Calculated properties

With B2GP-PLYP-D3(BJ)//ωB97X-D3(BJ), we obtain for the gas-phase dissociative electron attachment e⁻ + AsHCl2 → AsCl2 + H⁻ (remark: not checked against measurements) a thermochemical threshold energy at 0 K of 2.16 eV.